[r2SCAN+U] AgCu3Mn4O12 in Im-3: interband part of Im ε(ω) at a photon energy of 3 eV = 8.5, interband part of Im ε(ω) at a photon energy of 5 eV = 6.5
[DFT-r2SCAN] Mg2IrSi2 in C2/m: mean Bader charge on magnesium atoms = 1.61 e, mean Bader charge on iridium atoms = -2.52 e, mean Bader charge on silicon atoms = -0.35 e
[DFT-r2SCAN] Ir2ZnGe in P4/mmm, tetragonal: Ge 4p electron count per atom (filled states) = 2.9, mean energy of the filled germanium 4p states measured from the Fermi level = -5.84 eV
[DFT-r2SCAN] ScPt7 in Fm-3m: Pt–Pt nearest-neighbor distance = 2.80 angstrom, d_NN(Sc–Pt) = 2.80 angstrom
[r2SCAN+rVV10 shifted to the HSE06 gap] NaSrYBr6 in P-31c: direct-transition absorption onset at α = 1 × 10⁴ cm⁻¹ = 5.48 eV, calculated absorption onset relative to the band gap = 0.23 eV, direct-transition absorption onset at α = 10 × 10⁴ cm⁻¹ = 5.60 eV, α_dir(589 nm) = 0.00 per μm, ideal solar conversion efficiency of a 0.5 micron thick PV cell without phonon-assisted absorption = 0.0 %
[DFT-HSE06] C8H16CaO9P2 in C2/c: calculated minimum direct band gap = 5.16 eV, calculated band gap including spin-orbit coupling = 5.16 eV
[DFT-r2SCAN] CuTi3S6 in R-3, rhombohedral: mean imaginary dielectric constant ε₂ due to interband transitions at wavelengths of 800 to 2500 nm = 10
[DFT-r2SCAN] PdTi4S8 in C2/m: R(450 nm) = 34 %, R(550 nm) = 35 %, R(633 nm) = 41 %, R(650 nm) = 41 %
[r2SCAN with spin–orbit coupling] TlNpO3(TeO3) in P1, triclinic: spin-splitting energy ΔE (VB) = 210 meV, SOC-induced conduction-band spin splitting = 30 meV
[r2SCAN+rVV10] Na2TlCeSe4 in P2/m: spontaneous magnetization = 0.038 T, electron spin polarisation at ε_F = 83 %
[r2SCAN+rVV10] C10H9N3O4 in P-1, triclinic: mean Bader charge on carbon atoms = 0.16 e, mean Bader charge on hydrogen atoms = 0.23 e, mean Bader charge on oxygen atoms = -0.63 e, mean Bader charge on nitrogen atoms = -0.36 e
[DFT-r2SCAN] C49 ZrSi2: bulk modulus K = 130 GPa
[DFT-r2SCAN] VCrP4 in Cm, monoclinic: elastic constant C44 = 153 GPa, elastic constant C55 = 141 GPa, elastic constant C66 = 125 GPa, elastic constant C15 = 7.4 GPa, elastic constant C25 = 14.6 GPa, elastic constant C35 = -8.9 GPa
[DFT-r2SCAN] Na2Li2PtO4 in C2/m, monoclinic: cohesion energy calculated with SO coupling = 3.92 eV atom⁻¹
[DFT-HSE06] Ca2NiSbO6 in P-1, triclinic: calculated minimum direct band gap = 1.77 eV, calculated band gap including spin-orbit coupling = 1.71 eV
[DFT-r2SCAN] Ru3RhAl4 in I4/mmm, tetragonal (remark: metallic, and in good metals electrons carry most of the heat): B/G = 1.77, longitudinal sound velocity = 6.92 km/s, shear-wave speed c_s = 3.93 km/s, average sound speed v_avg = 4.37 km/s, θ_Debye = 550 K, theoretical minimum κ_L = 1.5 W/(m K)
[DFT-r2SCAN] LiAg2ZnCl6 in P1, triclinic: ħω_p (intraband, unscreened) = 1.63 eV, unscreened plasma energy (minimum over polarisation directions) = 0.24 eV, lowest plasmon energy ħω_pl = 18.70 eV, interband absorption onset energy = 0.43 eV, solar absorptance of an opaque sample = 87 %, visible light transmission (VLT) through a 10 nm film = 84 %
[r2SCAN+rVV10] Tl2Ag2Se3S in C2, monoclinic: mean energy of the filled selenium 4p states measured from the Fermi level = -2.75 eV, S 3p electron count per atom (filled states) = 4.7, mean energy of the filled sulfur 3p states measured from the Fermi level = -3.05 eV
[DFT-r2SCAN] Mg16ZnAl12 in I-43m, cubic: σ_abs/V for a small spherical nanoparticle in water at λ = 400–700 nm = 5.1 μm²/μm³, σ_abs/V for a small spherical nanoparticle in water at λ = 700–1350 nm = 1.5 μm²/μm³
[DFT-r2SCAN] MgHfPt2 in Cmcm, orthorhombic: Hf 5d electron count per atom (filled states) = 3.0, mean energy of the filled hafnium 5d states measured from the Fermi level = -3.54 eV, Pt 5d electron count per atom (filled states) = 9.1, mean energy of the filled platinum 5d states measured from the Fermi level = -3.83 eV
[DFT-r2SCAN] Hf4PtAl in I422, tetragonal: mean Bader charge on hafnium atoms = 0.81 e, mean Bader charge on platinum atoms = -2.74 e, mean Bader charge on aluminum atoms = -0.50 e
[r2SCAN+rVV10] SrRhSb2 in Cmcm, orthorhombic: mean Bader atomic volume of strontium = 20.0 Å^3, mean Bader atomic volume of rhodium = 22.3 Å^3, mean Bader atomic volume of antimony = 30.1 Å^3
[DFT-r2SCAN] BaPtZn2Ga in Imm2, orthorhombic: electronic DOS at the Fermi energy = 0.43 per eV per atom
[DFT-HSE06] Pb2CrF7 in P21/c: calculated minimum direct band gap = 5.08 eV, calculated band gap including spin-orbit coupling = 4.88 eV